* ordered In<sub>0.2</sub>Ga<sub>0.8</sub>As (Imm2): PET-OMat-S (machine-learned potential) Hill-averaged shear modulus G<sub>H</sub> 33.33 GPa, E<sub>Hill</sub> 83.66 GPa, Hill-averaged Poisson ratio 0.255, hardness (Vickers, empirical estimate) 5.032 GPa, longitudinal acoustic velocity (polycrystalline average) 4.451 km/s, v<sub>t</sub> (polycrystal) 2.551 km/s
* La2Cl3I3 (P-6): PET-MAD-S 1.6 (machine-learned potential) Hill-averaged shear modulus G<sub>H</sub> 16.07 GPa, E<sub>Hill</sub> 41.15 GPa, elastic constant C<sub>11</sub> 45.73 GPa, elastic constant C<sub>12</sub> 15.33 GPa, elastic constant C<sub>13</sub> 27.64 GPa, elastic constant C<sub>33</sub> 57.92 GPa
* Ba<sub>2</sub>TiPdO<sub>6</sub> (Fm-3m): r2SCAN meta-GGA Hill-averaged shear modulus G<sub>H</sub> 100.3 GPa, E<sub>Hill</sub> 251.4 GPa, elastic constant C<sub>11</sub> 294.9 GPa, elastic constant C<sub>12</sub> 107.4 GPa, elastic constant C<sub>44</sub> 105.0 GPa
* Ni<sub>2</sub>ZrTiO<sub>6</sub> (R3): DFT (PBEsol) Hill-averaged shear modulus G<sub>H</sub> 70.18 GPa, E<sub>Hill</sub> 186.8 GPa, largest normal-mode wavenumber at the simulation cell's Brillouin-zone center 647.6 cm^-1, max. atomic spin moment m<sub>s</sub> 1.536 μ_B, ΔE<sub>mix</sub> vs. R-3 NiTiO<sub>3</sub> and R-3 NiZrO<sub>3</sub> -1.424 meV per atom, Hill-averaged Poisson ratio 0.331
* MgK<sub>2</sub>ZnH<sub>5</sub>F (I4mm): PET-MAD-S 1.6 (machine-learned potential) Hill-averaged shear modulus G<sub>H</sub> 28.38 GPa, E<sub>Hill</sub> 69.14 GPa, largest normal-mode wavenumber at the simulation cell's Brillouin-zone center 1397 cm^-1, Hill-averaged Poisson ratio 0.218, longitudinal acoustic velocity (polycrystalline average) 5.490 km/s, v<sub>t</sub> (polycrystal) 3.296 km/s
* K<sub>4</sub>ZnSb<sub>2</sub> (R-3m): PET-OMAD-S+D3(BJ) (machine-learned potential) Hill-averaged shear modulus G<sub>H</sub> 4.87 GPa, E<sub>Hill</sub> 13.24 GPa, elastic constant C<sub>11</sub> 24.30 GPa, elastic constant C<sub>12</sub> 11.59 GPa, elastic constant C<sub>13</sub> 8.49 GPa, elastic constant C<sub>33</sub> 34.85 GPa
* MgZn<sub>2</sub>SSe<sub>2</sub> (Immm): PET-MAD-S 1.6 (machine-learned potential) Hill-averaged shear modulus G<sub>H</sub> 41.81 GPa, E<sub>Hill</sub> 106.2 GPa, Hill-averaged Poisson ratio 0.270, longitudinal acoustic velocity (polycrystalline average) 5.071 km/s, v<sub>t</sub> (polycrystal) 2.846 km/s, θ<sub>D</sub> from elastic constants 356.5 K
* Zn<sub>7</sub>S<sub>5</sub>Te<sub>2</sub> (R3m): Stillinger-Weber (force field) Hill-averaged shear modulus G<sub>H</sub> 36.37 GPa, E<sub>Hill</sub> 97.96 GPa, elastic constant C<sub>11</sub> 190.8 GPa, elastic constant C<sub>12</sub> 95.49 GPa, elastic constant C<sub>13</sub> 70.27 GPa, elastic constant C<sub>33</sub> 130.9 GPa